compound & case & theory & remark & ¹⁷O quadrupole coupling constant (C_Q) [MHz] & asymmetry parameter η of the electric field gradient tensor \\
\hline
amorphous In-Zn oxide (In:Zn = 1:1) & O atom (bonded to 3 Zn; to 1 In and 3 Zn without the defect; 3.03 Å from the defect) at an O vacancy (charge 0; the missing O was bonded to 3 In and 1 Zn; nearest metals Zn at 1.8 Å, In at 2.0 Å, In at 2.5 Å, In at 2.7 Å and Zn at 2.8 Å) & DFT-r2SCAN & such values missed their lab check; a learned potential made the glass & 2.30 & 0.88 \\